Q: What does hybrid DFT (HSE06) give for the H–O complex (H_i–O_i) in monoclinic Ga2O3 (total magnetization (μB): 1 for q = 0, 0 for q = -1, metastable minimum for q = 0) (remark: one charge is never the lowest (negative U); the carrier changes its orbital on the way; the host also self-traps holes; from an extrapolated curve; such barriers missed their lab check, and real ones can be far lower)?
A: The classical hole capture barrier at charge -1 from the configuration coordinate diagram is 0.01 eV.

Q: What does DFT (r2SCAN) give for a N dopant on an O site (NO) in rutile GeO2 (No. 136) (total magnetization (μB): 0 for q = +5, 1 for q = +4, metastable minimum for q = +5) (remark: it has rearranged away from the named sites; the same atoms are lower as another defect; an unsure charge correction; one charge would lose its carrier to a band; from an extrapolated curve; such barriers missed their lab check, and real ones can be far lower)?
A: The Eb,n (classical, CC diagram, q = +5 before capture) is 0.56 eV, the Marcus barrier for electron capture in charge state +5 is 0.77 eV and the Marcus barrier for hole capture in charge state +4 is 0.94 eV.

Task: estimate the DD-r2SCAN result for a C dopant on a La site (CLa) in A-La2O3 (total spin moment of 2 μB in the +3 charge state and 1 μB in the +2 charge state) (remark: the same atoms are lower as another defect; the host also self-traps holes; such barriers missed their lab check, and real ones can be far lower).
Answer: classical hole capture barrier at charge +2 from the configuration coordinate diagram 0.00 eV and Marcus barrier for hole capture in charge state +2 0.01 eV

Task: estimate the DD-r2SCAN result for Zr on Hf's site next to Zr on Hf's site in monoclinic HfO2 (P21/c) (net spin 0 μB at charge 0 and 1 μB at charge -1) (remark: from an extrapolated curve; such barriers missed their lab check, and real ones can be far lower).
Answer: Eb,n (classical, CC diagram, q = 0 before capture) 0.01 eV and Marcus barrier for electron capture in charge state 0 0.02 eV

Task: estimate the hybrid DFT (HSE06) result for the B–vacancy complex (BC–VSi) in 4H-SiC (at h-C and h-Si lattice sites, total magnetization 0 μB for q = +1 and 1 μB for q = 0) (remark: one charge is never the lowest (negative U); the same atoms are lower as another defect; the spin is unsure; it has rearranged away from the named sites; the carrier changes its orbital on the way; from an extrapolated curve; such barriers missed their lab check, and real ones can be far lower).
Answer: Eb,n (classical, CC diagram, q = +1 before capture) 0.06 eV

Task: estimate the HISS result for a Mo dopant on a Ti site (MoTi) in rutile (TiO2) (total spin moment of 1 μB in the +1 charge state and 2 μB in the 0 charge state) (remark: depends on the cell's size; from an extrapolated curve; such barriers missed their lab check, and real ones can be far lower).
Answer: Eb,n (classical, CC diagram, q = +1 before capture) 0.02 eV

Q: What does hybrid DFT (HSE06) give for a Cr dopant on an Al site (CrAl) in AlN (total spin moment of 2 μB in the +1 charge state and 3 μB in the 0 charge state) (remark: the carrier changes its orbital on the way; from an extrapolated curve; such barriers missed their lab check, and real ones can be far lower)?
A: The Eb,n (classical, CC diagram, q = +1 before capture) is 1.48 eV.

Q: What does DFT (r2SCAN) give for the N–O complex (N_Si–O_i) in Si (total spin moment of 1 μB in the 0 charge state and 0 μB in the -1 charge state) (remark: such barriers missed their lab check, and real ones can be far lower)?
A: The Eb,n (classical, CC diagram, q = 0 before capture) is 0.02 eV, the Marcus barrier for electron capture in charge state 0 is 0.03 eV and the Marcus barrier for hole capture in charge state -1 is 0.39 eV.

Task: estimate the DD-r2SCAN result for Au on Hf's site in HfZrO4 (Pc) (net spin 0 μB at charge +1 and 1 μB at charge 0) (remark: the host also self-traps holes; such barriers missed their lab check, and real ones can be far lower).
Answer: classical hole capture barrier at charge 0 from the configuration coordinate diagram 0.01 eV and Marcus barrier for hole capture in charge state 0 0.00 eV

Q: What does hybrid DFT (HSE06) give for the F–S complex (FN–SN) in GaN (total magnetization (μB): 0 for q = +3, 1 for q = +2, metastable minimum for q = +3) (remark: one charge is never the lowest (negative U); the pair isn't bound at some charges; one vibration describes it poorly; from an extrapolated curve; such barriers missed their lab check, and real ones can be far lower)?
A: The Eb,n (classical, CC diagram, q = +3 before capture) is 0.00 eV, the Marcus barrier for electron capture in charge state +3 is 0.01 eV and the Marcus barrier for hole capture in charge state +2 is 0.12 eV.

Q: What does hybrid DFT (HSE06) give for the Zr self-interstitial (Zr_i) in monoclinic ZrO2 (total spin moment of 1 μB in the +1 charge state and 0 μB in the 0 charge state) (remark: such barriers missed their lab check, and real ones can be far lower)?
A: The Eb,n (classical, CC diagram, q = +1 before capture) is 0.01 eV and the Marcus barrier for electron capture in charge state +1 is 0.01 eV.

Q: What does HISS give for As on O's site in bixbyite In2O3 (Ia-3) (net spin 1 μB at charge +2 and 0 μB at charge +1) (remark: it has rearranged away from the named sites; one charge is never the lowest (negative U); the host also self-traps holes; from an extrapolated curve; such barriers missed their lab check, and real ones can be far lower)?
A: The classical hole capture barrier at charge +1 from the configuration coordinate diagram is 0.43 eV.

Task: estimate the HISS result for interstitial H in h-BN (P63/mmc) (net spin 0 μB at charge +1 and 1 μB at charge 0) (remark: one charge is never the lowest (negative U); the carrier changes its orbital on the way; from an extrapolated curve; such barriers missed their lab check, and real ones can be far lower).
Answer: Eb,n (classical, CC diagram, q = +1 before capture) 0.01 eV

Task: estimate the DD-r2SCAN result for the Si–Zn complex (SiGa–ZnGa) in InGaZnO4 (No. 10) (ordered cation arrangement, net magnetization 1 μB (q = +1), 0 μB (q = 0)) (remark: the carrier changes its orbital on the way; such barriers missed their lab check, and real ones can be far lower).
Answer: Eb,n (classical, CC diagram, q = +1 before capture) 0.63 eV, Marcus barrier for electron capture in charge state +1 0.95 eV and Marcus barrier for hole capture in charge state 0 0.00 eV

Q: What does HISS give for a Fe interstitial defect (Fe_i) in corundum (Al2O3) (total magnetization (μB): 0 for q = +2, 1 for q = +1, metastable minimum for q = +1) (remark: the spin is unsure; a lower electronic state was found; from an extrapolated curve; such barriers missed their lab check, and real ones can be far lower)?
A: The Eb,n (classical, CC diagram, q = +2 before capture) is 0.68 eV.

Task: estimate the hybrid DFT (HSE06) result for Cu on Ga's site in zinc-blende GaP (F-43m) (net spin 2 μB at charge 0 and 1 μB at charge -1) (remark: the carrier changes its orbital on the way; from an extrapolated curve; such barriers missed their lab check, and real ones can be far lower).
Answer: classical hole capture barrier at charge -1 from the configuration coordinate diagram 0.14 eV